## dicesium trisulfide (Cs2S3) (Cmc21), under biaxial strain of +2% in the (010) plane, other dimensions fixed
DFT-HSE06 results
calculated band gap: 2.40 eV

## Li4Rh2CdPb (R3m)
DFT-PBE results
density of states within about 0.2 eV of the Fermi level: 0.361 states/eV per atom

## PbNbCSn (P3m1), on the lattice of PbTiCSn
DFT-PBE results
remark: doubtful
mean Fermi velocity: 3.382 10⁵ m/s

## GeSi2C2Sn (Imm2)
WC results
density of states within about 0.2 eV of the Fermi level: 0.257 states/eV per atom

## In3AlO6 (R3), -0.75% uniaxial strain along [1-100]
DFT-PBEsol results
mean transverse strain: 0.257 %

## BaCaHfZrO6 (I-4)
MACE-MPA-0 (machine-learned potential) results
volume: 14.2 Å³/atom

## SnGePCl, 2D sheet, +0.75% equibiaxial in-plane strain
LAK results
calculated band gap: 1.57 eV

## zirconium(IV) oxide (ZrO2) (P42/nmc)
DFT-r2SCAN results
calculated band gap: 4.59 eV
lab value: band gap 5.8 eV (tetragonal)

## potassium metatantalate (KTaO3) (R3m)
DFT-PBE results
density: 6.817 g/cm³
mean distance to the nearest neighbour: 2.159 Å
lattice constant a: 5.694 Å
lattice constant c: 6.975 Å
mean distance from the K site to its 6 nearest neighbours: 2.839 Å
lab value: KTaO3 (perovskite type, Pm-3m): density 7.013 g/cm³ (X-ray cell volume)

## Pt2PdNiGe4 (Pm), -3% strain applied along the [001] axis
PET-OMat-S (machine-learned potential) results
volume: 15.9 Å³/atom

## iron monoboride (FeB) (Pnma), biaxial ε∥ = -1.5%, (001) plane
DFT-PBEsol results
longest distance from B to its first shell of neighbours: 1.781 Å
strain normal to the (001) plane: 1.301 %

## K4HF3 (P4/mmm)
PBE0@PBE results
calculated band gap: 5.66 eV